Calculations on CH3F adsorbed on Si-terminated HfSi(210) (axes b < c < a) with detailed balance with unit sticking on optB88-vdW//rev-vdW-DF2 (remark: the same calculation in rev-vdW-DF2 missed its lab check on binding energies) yield a log10(k_d/s⁻¹) for desorption at 200 °C of 8.6, a log10(k_d/s⁻¹) for desorption at 300 °C of 9.7 and a log10(k_d/s⁻¹) for desorption at 400 °C of 10.4.

Calculations on C2H6 on Al-terminated Ni2Al3(10-11) with detailed balance with unit sticking on optB88-vdW//rev-vdW-DF2 (remark: the same calculation in rev-vdW-DF2 missed its lab check on binding energies) yield a log10(k_d/s⁻¹) for desorption at 200 °C of 11.1, a log10(k_d/s⁻¹) for desorption at 300 °C of 11.4 and a log10(k_d/s⁻¹) for desorption at 400 °C of 11.6.

Calculations on CH3CHCH2 on Al-terminated NiAl(100) with detailed balance with unit sticking on r2SCAN+rVV10//rev-vdW-DF2 (remark: the same calculation in rev-vdW-DF2 missed its lab check on binding energies) yield a log10(k_d/s⁻¹) for desorption at 200 °C of -1.4, a log10(k_d/s⁻¹) for desorption at 300 °C of 1.9 and a log10(k_d/s⁻¹) for desorption at 400 °C of 4.1.

Calculations on cyclo[CHCHCHCHCHCHCHCH]* on Al/Cu-terminated η2 CuAl (001) (cell axes b < c < a) with detailed balance with unit sticking on r2SCAN+rVV10//rev-vdW-DF2 (remark: the same calculation in rev-vdW-DF2 missed its lab check on binding energies) yield a log10(k_d/s⁻¹) for desorption at 200 °C of -10.2, a log10(k_d/s⁻¹) for desorption at 300 °C of -5.3 and a log10(k_d/s⁻¹) for desorption at 400 °C of -1.9.

Calculations on Al(Me-amd)I2 adsorbed on Al-terminated θ-CuAl2(001) (Me-amd: N,N'-dimethylacetamidinate) with detailed balance with unit sticking on rev-vdW-DF2 (remark: this method missed its lab check on binding energies) yield a log10(k_d/s⁻¹) for desorption at 200 °C of -0.4.

With detailed balance with unit sticking on r2SCAN+rVV10//rev-vdW-DF2, we obtain for CH3NCHC(CH2)OH/NiSi(010) (Ni/Si-terminated, axis convention b < a < c) (remark: the same calculation in rev-vdW-DF2 missed its lab check on binding energies) a log10(k_d/s⁻¹) for desorption at 200 °C of -14.7, a log10(k_d/s⁻¹) for desorption at 300 °C of -8.8 and a log10(k_d/s⁻¹) for desorption at 400 °C of -4.7.

Calculations on adsorbed HCHO on Al/Ru-terminated RuAl(110) with detailed balance with unit sticking on r2SCAN+rVV10//rev-vdW-DF2 (remark: the same calculation in rev-vdW-DF2 missed its lab check on binding energies; the slab's lower magnetic state isn't used) yield a log10(k_d/s⁻¹) for desorption at 200 °C of -3.6, a log10(k_d/s⁻¹) for desorption at 300 °C of 0.1 and a log10(k_d/s⁻¹) for desorption at 400 °C of 2.6.

Calculations on MeCpH adsorbed on Al-terminated D023-ZrAl3(110) (MeCpH: 1-methylcyclopentadiene) with detailed balance with unit sticking on r2SCAN+rVV10//rev-vdW-DF2 (remark: the same calculation in rev-vdW-DF2 missed its lab check on binding energies) yield a log10(k_d/s⁻¹) for desorption at 200 °C of 6.3, a log10(k_d/s⁻¹) for desorption at 300 °C of 8.3 and a log10(k_d/s⁻¹) for desorption at 400 °C of 9.7.

Calculations on adsorbed CH3CCH on Si/Ti-terminated Ti5Si3(0001) with detailed balance with unit sticking on RPBE//rev-vdW-DF2 (remark: the same calculation in rev-vdW-DF2 missed its lab check on binding energies; the program warned about an electronic state) yield a log10(k_d/s⁻¹) for desorption at 200 °C of -15.2, a log10(k_d/s⁻¹) for desorption at 300 °C of -9.4 and a log10(k_d/s⁻¹) for desorption at 400 °C of -5.3.

Calculations on SiBrI3* on Si-terminated TiSi2(021) (C49 phase, cell with a < c < b) with detailed balance with unit sticking on rev-vdW-DF2 (remark: this method missed its lab check on binding energies; some starts fell apart, so it may be short-lived) yield a log10(k_d/s⁻¹) for desorption at 200 °C of 11.6, a log10(k_d/s⁻¹) for desorption at 300 °C of 12.5 and a log10(k_d/s⁻¹) for desorption at 400 °C of 13.2.

With detailed balance with unit sticking on RPBE//rev-vdW-DF2, we obtain for single-atom F adsorbate on the Pt(111) facet (remark: the same calculation in rev-vdW-DF2 missed its lab check on binding energies) a log10(k_d/s⁻¹) for desorption at 200 °C of -13.8, a log10(k_d/s⁻¹) for desorption at 300 °C of -8.9 and a log10(k_d/s⁻¹) for desorption at 400 °C of -5.5.

With detailed balance with unit sticking on rev-vdW-DF2, we obtain for Al(CH3)2Cl* on Rh(100) (remark: this method missed its lab check on binding energies; some starts fell apart, so it may be short-lived) a log10(k_d/s⁻¹) for desorption at 200 °C of -5.2, a log10(k_d/s⁻¹) for desorption at 300 °C of -1.2 and a log10(k_d/s⁻¹) for desorption at 400 °C of 1.6.

Calculations on Al(Me-amd)Cl2 on Al3Sc(111) terminated by both Al and Sc (Me-amd: N,N'-dimethylacetamidinate) with detailed balance with unit sticking on rev-vdW-DF2 (remark: this method missed its lab check on binding energies; a pose with a barely broken bond is lower; some starts fell apart, so it may be short-lived) yield a log10(k_d/s⁻¹) for desorption at 400 °C of 8.2.

Calculations on CF2O* on Ir(100) with detailed balance with unit sticking on rev-vdW-DF2 (remark: this method missed its lab check on binding energies) yield a log10(k_d/s⁻¹) for desorption at 200 °C of 10.4, a log10(k_d/s⁻¹) for desorption at 300 °C of 11.5 and a log10(k_d/s⁻¹) for desorption at 400 °C of 12.2.

Calculations on CH3Br adsorbed on the ScSi (010) face terminated by scandium and silicon (c axis shortest, b axis longest) with detailed balance with unit sticking on rev-vdW-DF2 (remark: this method missed its lab check on binding energies) yield a log10(k_d/s⁻¹) for desorption at 200 °C of 7.7, a log10(k_d/s⁻¹) for desorption at 300 °C of 8.9 and a log10(k_d/s⁻¹) for desorption at 400 °C of 9.7.